According to ωB97X-D3(BJ), the transition state of the gas-phase protolysis Rh(EtCp)(CO)2 + HCOOH → Rh(HCOO)(CO)2 + EtCpH (singlet path; EtCpH: 1-ethylcyclopentadiene) has an incipient H–C bond distance of 1.45 Å and a MBO of the forming H–C bond of 0.43.